{"compound": "ScTiInAl", "space_group": "I4/mmm", "method": "PET-OMat-S (machine-learned potential)", "cell volume per atom [Å³/atom]": 19.4}
{"compound": "Y4In2O9", "space_group": "Cm, no. 8", "method": "DFT (r2SCAN)", "orientationally averaged electronic relative permittivity εr,∞": 4.324, "mean long-wavelength refractive index": 2.079}